First-principles data

| compound | symmetry | functional | computed band-gap energy [eV] | experiment |
|---|---|---|---|---|
| tantalum pentoxide | #12 | HSE06+D3(BJ) | 3.8 | Ta2O5 (phase not stated): band gap 4.0 eV (approximate) |